| formula | symmetry | case | functional | result |
|---|---|---|---|---|
| ScTaMo4 | F-43m | - | vdW-DF | density of states within about 0.2 eV of the Fermi energy 0.523 states/eV per atom |
| TaP2 | Immm | - | r2SCAN+rVV10 | density of states within about 0.2 eV of the Fermi energy 0.118 states/eV per atom |
| hexagonal LaGaAl | P-6m2 | - | vdW-DF3-opt1 | density of states within about 0.2 eV of the Fermi energy 0.645 states/eV per atom; average Fermi velocity 4.042 10⁵ m/s |
| tetragonal Ti<sub>3</sub>MnFe<sub>2</sub> | P4/mmm | P = 4 GPa | SCAN | density of states within about 0.2 eV of the Fermi energy 0.478 states/eV per atom; spin polarization around the Fermi energy -53.75 %; largest local magnetic moment (spin contribution) 0.814 μ_B |
| orthorhombic Hf<sub>3</sub>TaC<sub>4</sub> | Pmmm | - | r2SCAN-L | density of states within about 0.2 eV of the Fermi energy 0.185 states/eV per atom |
| tetragonal PdNiGe | P4/nmm | - | TASK | density of states within about 0.2 eV of the Fermi energy 0.152 states/eV per atom |
| tetragonal WPd<sub>3</sub> | I4/mmm | +2% uniaxial deformation along [110], cell otherwise fixed | r2SCAN | density of states within about 0.2 eV of the Fermi energy 0.638 states/eV per atom; average Fermi velocity 4.090 10⁵ m/s; elastic strain energy 7.075 meV per atom; tension-positive uniaxial stress 7.309 GPa |
| W3Cr | Cmmm | - | PBEsol+SOC | density of states within about 0.2 eV of the Fermi energy 0.605 states/eV per atom |